DFT results

Task: estimate the DFT-HSE06 result for the (N_O + Ga_In) complex in cubic In2O3 (charge +2, spin 1/2, on the In site with 6 O at a mean 2.19 Å, about C1 symmetry, nucleus: In with 5 O at 2.16 to 2.18 Å and 1 N at 2.54 Å, 2.54 Å from the atom with the most spin) (remark: the isotropic part lacks core polarization).
Answer: ¹¹⁵In HFC tensor principal value closest to zero -57.3 MHz, A(¹¹⁵In) principal value (second largest in magnitude) -59.2 MHz and principal ¹¹⁵In hyperfine coupling constant of largest magnitude -62.8 MHz